Calculated properties

We ran r²SCAN+rVV10 on Ni2SbTe3 [P2_1] and found that its magnetization M is 0.00 μB/atom. When YbY2O4Cl [P4/mmm] is calculated with DFT (r2SCAN), the magnetization M is 0.00 μB/atom. We ran DFT (r2SCAN) on V2Mn4AlAs [P4/mmm] and found that its magnetization M is 1.20 μB/atom. We ran LAK on LiBeP [P4/nmm] and found that its magnetization M is 0.00 μB/atom. We ran DFT (r2SCAN) on Ni2SnSi [Pmmn] and found that its magnetization M is 0.00 μB/atom. We ran DFT (r2SCAN) on AgFe3Se5 [P1] and found that its magnetization M is 0.00 μB/atom. When ATH (Al(OH)3) [P1] is calculated with r²SCAN+rVV10, the magnetization M is 0.00 μB/atom. When NdTmS3 [P2_1/m] is calculated with r²SCAN+rVV10 (remark: 4f moments left out), the magnetization M is 0.00 μB/atom.